Simulation summary

Crystal	System	Theory	Remark	Result
a shorted capacitor of polar (Pca21) Hf0.5Zr0.5O2 (111) between Rh(111) electrodes	6 cation planes thick, ordered alloy, fcc Rh strained to fit the film, abrupt single-domain model, polarization counted from cubic fluorite, with 1/2 N added for each outermost cation at its top interface, polarized toward the top interface	RPBE on r2SCAN+rVV10 geometries	not checked against measurements	internal electric field along the film normal (positive along the polarization) 1.4 MV/cm
a-InGaZnO (In:Ga:Zn = 1:4:1)	Ga atom (bonded to 4 O; to 5 O without the defect; 2.19 Å from the defect) at an O vacancy (charge 0; the missing O was bonded to 2 Ga and 1 Zn; nearest metals Ga at 1.6 Å, Zn at 1.7 Å, Ga at 2.2 Å, Ga at 2.6 Å and In at 3.3 Å)	HSE06 on r2SCAN geometries	such values missed their lab check; a learned potential made the glass	⁷¹Ga QCC (C_Q) 21.9 MHz